Simulation summary

Crystal & System & Method & Remark & Result \\
\hline
an N vacancy near the interface of Si3N4 on the polar faces of GaN & 6.0 Å into the GaN from interface 2, the N face, (000-1), of GaN against Si3N4, at a site bonded to 4 Ga & HSE06 & one site in one model; a metastable level; this method missed its lab check & defect level above the GaN VBM for a change of charge from +3 to +2 with atoms frozen in the initial-state geometry 1.40 eV; lattice relaxation energy following the vertical +3 → +2 transition 0.93 eV \\
V_Ga near the Al$_{2}$SiO$_{5}$/GaN(0001) interface & GaN (0001) Ga-face against Al$_{2}$SiO$_{5}$, interface 1, 6.1 Å into GaN, site bonded to 4 N & HSE06 & one site in one model; this method missed its lab check & defect level above the GaN VBM for a change of charge from 0 to -1 with atoms frozen in the initial-state geometry 2.00 eV; lattice relaxation energy following the vertical 0 → -1 transition 0.59 eV; defect level above the GaN VBM for a change of charge from -1 to 0 with atoms frozen in the initial-state geometry 0.93 eV; lattice relaxation energy following the vertical -1 → 0 transition 0.48 eV; mass-weighted atomic displacement on charge capture or emission, ΔQ (0/-1) 1.9 amu^½ Å \\